Calculated properties

ordered GaTe0.5Se0.5 in P63mc, No. 186, isolated sheet, 2-layer by SCAN (remark: doubtful) -> average electron effective mass 0.16 m₀
Se1 Te1 W1 in P63mc, No. 186, isolated sheet, layer number N = 1 by DFT (PBE) (remark: doubtful) -> average electron effective mass 0.38 m₀
orthorhombic molybdic oxide by rev-vdW-DF2 -> average electron effective mass 0.93 m₀
P-gold monobromide, isolated sheet, 4-layer by revTPSS -> average electron effective mass 0.66 m₀
S4 Sn1 Zr1 in P2/m, No. 10 by DFT (r2SCAN) (remark: doubtful: the gap is so narrow that the bands may be inverted) -> average electron effective mass 0.42 m₀
Al1 As1 Ga2 P2 in P3m1, No. 156 by PBE+SOC -> average electron effective mass 0.37 m₀
Al1 Ga1 O8 Sc2 Si1 in Cm, No. 8 by DFT (r2SCAN) -> average electron effective mass 1.14 m₀
cubic perovskite potassium trifluorozincate by SCAN -> average electron effective mass 0.46 m₀
Li1 P1 Se2 in Cc, No. 9 by DFT (PBE) -> average electron effective mass 0.40 m₀
Cr1 Mg2 Mo1 O8 in Amm2, No. 38 by DFT (PBEsol) -> average electron effective mass 3.10 m₀
ordered Hf0.5Zr0.5GeO4 in I-4, No. 82 by DFT (PBEsol) -> average electron effective mass 0.85 m₀
ordered SrAl0.5In1.5S4 in Pm, No. 6 by DFT (PBE) -> average electron effective mass 0.31 m₀